With rev-vdW-DF2, we obtain for a Fe dopant on a Ti site in trigonal PtS2Se2Ti in P-3m1, No. 164 (1 in 4) a cell length a of 3.579 Å, a lattice constant c of 10.67 Å, a mean dopant-site bond length (CN = 6) of 2.371 Å and a ΔV/V (per-atom volumes) of -2.903 %.
Calculations on rhombohedral GaInO3 in R3c, No. 161 with rSCAN (remark: doubtful: it includes the strain energy of another functional's geometry) yield a formation energy referenced to the R-3c phases of In2O3 and Ga2O3 of 21.17 meV/atom.
With HSE06, we obtain for the (110) surface of Ba2Te3 in I41md (4.7 Å film) an IP of 4.77 eV.
With PBE, we obtain for a neutral Bi-on-Te antisite (site 6 of 7) in trigonal BiGeSb3Te7 in P3m1, No. 156 (36-atom cell, from the pure elements) (remark: doubtful: it includes the strain energy of another functional's geometry) a defect formation energy of 1.15 eV.
With LDA, we obtain for GeNiSi in F-43m (remark: doubtful: it includes the strain energy of another functional's geometry) a ΔEf of -0.31 eV/atom.
With HSE06, we obtain for an isolated sheet of rhombohedral BiGeScTe4 in R3m, No. 160 (1 layer) a computed minimum direct energy gap of 1.270 eV.
Calculations on a (001) slab of huanzalaite (magnesium tungsten oxide) (4.9 Å film) with HSE06@PBE yield a computed band gap of 6.32 eV. Experiment gives bulk MgWO4 (wolframite, P2/c) a band gap of 4.06 eV (direct, optical absorption).
Calculations on the (110) surface of 3C-SiC in F-43m (6.2 Å film, hydrogen-capped) with PBE yield an electron affinity (EA) of 2.72 eV.
With r²SCAN+D3(BJ), we obtain for a (100) slab of tetragonal AlGa2P2Sb in I-4m2, No. 119 (6.1 Å film) (remark: doubtful: so small a gap may close between the k-points) a computed band gap of 0.03 eV.
With LDA, we obtain for an isolated sheet of trigonal GaInSSe in P3m1, No. 156 (3 layers) a harmonic mean of the directional hole effective masses of 2.039 m_e.
With r2SCAN, we obtain for a neutral Sb-site vacancy (site 3 of 6) in monoclinic Al2AsIn2Sb3 in Pm, No. 6 (32-atom cell) an average outward displacement of the defect's nearest neighbors of -0.206 Å and a maximum host-atom displacement Δr_max of 1.097 Å.
With PBEsol, we obtain for a (11-20) slab of hexagonal CoRh in P-6m2, No. 187 (5.2 Å film) a largest atomic spin magnetic moment of 2.018 μ_B.
Calculations on a (001) slab of rock salt zinc(II) oxide (10.7 Å film) with PW91 (remark: doubtful: it includes the strain energy of another functional's geometry) yield a γ_surf of 0.51 J/m².
Calculations on a neutral Li-on-Au antisite in monoclinic AuI4Li in P2_1/c, No. 14 (24-atom cell) with PBE+D3(BJ) yield a computed largest eigenvalue gap in the neighborhood of the Fermi level of 1.685 eV and a computed HOMO-LUMO energy gap ΔEHL of 0.503 eV.
Calculations on orthorhombic GaIn2Te3 in Immm, No. 71 with PBE yield a wavenumber of the lowest-lying optical phonon at the Brillouin zone centre (negative if imaginary) of 32.75 1/cm.
Calculations on a Mg dopant on a Ti site in orthorhombic B2NbTi in Amm2, No. 38 (1 in 7) with r2SCAN yield a cell length a of 3.099 Å, a b of 3.302 Å, a lattice constant c of 8.649 Å, a mean dopant-site bond length (CN = 7) of 2.471 Å and a ΔV/V (per-atom volumes) of 0.604 %.
With vdW-DF, we obtain for a (111) slab of vacancy-ordered double perovskite rubidium hexachloropalladate (5.7 Å film) an IP of 6.57 eV.
Calculations on a sheet of ScBiSb2Se2Te4 with vdW-DF-cx (remark: doubtful) yield an IP of 5.54 eV.
With MS2, we obtain for CaBrCl in P2/m (remark: doubtful: it includes the strain energy of another functional's geometry) a ΔEf of -2.40 eV/atom.
Calculations on a (001) slab of orthorhombic O5Sn2Zn in Cmcm, No. 63 (5.2 Å film) with rigid-ion Morse (force field) yield a γ_surf of 2.02 J/m².
Calculations on a (001) slab of monoclinic AgCuF4 in P2_1/c, No. 14 (8.0 Å film) with PET-MAD-S 1.6 (machine-learned potential) yield a γ_surf of 0.23 J/m².
Calculations on a neutral S-on-Cu antisite (site 2 of 2) in enargite-type copper thiophosphate (32-atom cell, from the pure elements) with PET-OMat-S (machine-learned potential) yield a defect formation energy of 2.13 eV.
With PBE, we obtain for Bi substituting for Sn (3-fold site) in Ge2Si3C3Sn2 in R3m (1 in 8) a D(E) averaged from about 0.4 eV below to about 0.4 eV above EF of 0.126 states/eV per atom.
With PBE, we obtain for orthorhombic MoW in Cmmm, No. 65 a cell length a of 3.173 Å, a b of 4.490 Å and a lattice constant c of 4.482 Å.